DFT results

NaMnI₃ (sodium manganese iodide) (space group P2₁/m, no. 11) was studied in r²SCAN+U+rVV10 shifted to the HSE06 gap, where its refractive index at 589 nm (at 31° from a) equals 2.09, its refractive index at 589 nm (along b) equals 2.12 and its refractive index at 589 nm (at 44° from c) equals 2.14.
HfPdGa₅ intermetallic (space group P4/mmm, no. 123) was studied in DFT-r2SCAN, where its shear modulus equals 35.0 GPa, its Young's modulus equals 94.8 GPa, its Poisson ratio equals 0.35, its density equals 8.78 g/cm³, its hydrostatic bulk modulus equals 107 GPa and its universal anisotropy index equals 0.30.
La₂CuGaSe₅ (lanthanum copper gallium selenide) (space group Cmc2₁, no. 36) was studied in r²SCAN+rVV10, where its electrons per atom (filled shells, La 5d) equals 1.8, its electrons per atom (filled shells, La 4f) equals 0.2, its band centre from the valence band top (filled shells, La 4f) equals -1.65 eV, its electrons per atom (filled shells, Cu 3d) equals 9.7, its band centre from the valence band top (filled shells, Cu 3d) equals -1.85 eV and its electrons per atom (filled shells, Ga 4s) equals 1.0.
Sr4Mn3O8Cl2 (space group I4/mmm) was studied in DFT-HSE06, where its calculated least direct gap equals 1.74 eV.
Within DFT-r2SCAN, BaRh₂InGa intermetallic (space group P4/nmm, no. 129) is found to have a mean Bader basin volume (Ba) of 24.5 Å³, a mean Bader basin volume (Rh) of 23.2 Å³, a mean Bader basin volume (In) of 20.8 Å³ and a mean Bader basin volume (Ga) of 16.2 Å³.
Within DFT-r2SCAN, TbNi2B2 (space group C2/c) (remark: metallic, and in good metals electrons carry most of the heat) is found to have a bulk over shear modulus of 2.39, a longitudinal sound speed of 5.74 km/s, a transverse sound speed of 2.97 km/s, a mean sound speed of 3.33 km/s, a Debye temperature of 432 K and a minimum lattice thermal conductivity of 1.2 W/(m K).
RbNaAgF6 (space group C2) was studied in DFT-r2SCAN, where its mean Bader basin volume (Rb) equals 27.3 Å³, its mean Bader basin volume (Na) equals 8.3 Å³, its mean Bader basin volume (Ag) equals 11.1 Å³ and its mean Bader basin volume (F) equals 17.4 Å³.
Within r²SCAN+rVV10, Ca₆AsP₂I₃ (space group C2/m, no. 12) is found to have an elastic constant (C46) of 3.6 GPa.
Within r²SCAN shifted to the HSE06 gap, Rb4U3SnO12 (space group Im-3m) is found to have a direct absorption at 589 nm of 0.00 per μm and an efficiency of an ideal solar cell 0.5 μm thick by direct absorption of 3.3 %.
Sc₄Ag intermetallic (space group C2/m, no. 12) was studied in DFT-r2SCAN, where its states at the Fermi level equals 1.06 per eV per atom.
Sr₃Al₅ intermetallic (space group P6₃/mmc, no. 194) was studied in DFT-r2SCAN, where its permittivity at 633 nm (ε1) equals -0.49 and its permittivity at 633 nm (ε2) equals 22.
Within DFT-r2SCAN, Cu13Ge2 (space group P-1) is found to have an elastic constant (C11) of 235 GPa, an elastic constant (C12) of 105 GPa, an elastic constant (C13) of 119 GPa, an elastic constant (C22) of 247 GPa, an elastic constant (C23) of 98.1 GPa and an elastic constant (C33) of 229 GPa.